First-principles data

crystal & symmetry & method & E_form [eV per atom] \\
\hline
Br₆K₂LiSc & I4/m & HSE & -1.92 \\